revTPSS gives CdSiN2 (P-6m2, hexagonal) (remark: doubtful: it includes the strain energy of another functional's geometry) a heat of formation of 1.09 eV/atom.
PBE gives ordered Hf0.25Ti0.75Si2 (C222, orthorhombic) an atomic volume of 14.7 A^3/atom.
optB88-vdW predicts that MgReSbBi (I4/mmm, tetragonal) (at 3 GPa) has an electronic DOS in a window of about ±0.2 eV centered on the Fermi energy of 0.791 states/eV per atom.
SevenNet-l3i5 (machine-learned potential) gives ZrMoSe8 (P422, tetragonal) a G_Hill of 17.13 GPa, an aggregate Young's modulus Y (VRH) of 43.70 GPa, a stiffness matrix element C11 of 58.46 GPa, a stiffness matrix element C12 of 22.10 GPa, a stiffness matrix element C13 of 13.94 GPa and a stiffness matrix element C33 of 75.45 GPa.
GFN1-xTB (tight binding) gives HfV3C4 (C2/m) a lowest zone-centre optic mode frequency (negative when imaginary) of 140.8 cm⁻¹.
PBE predicts that LiPN2 (I-42d, tetragonal) (remark: without LO-TO splitting) has a highest Γ-point phonon frequency of 1017 cm⁻¹.
PBE gives a 2D sheet of GeS (+0.5% biaxial strain in its plane) a ΔE vs. the undeformed cell of 0.087 meV/atom and a mean normal membrane stress (tension positive) of 0.234 N/m.
PBEsol predicts that ordered ZnS0.5Te0.5 (R3m, rhombohedral) (+1.6% biaxial strain in the (0001) plane, other dimensions held) (remark: doubtful: the gap is so narrow that the bands may be inverted) has an electron effective mass of 0.10 m_0.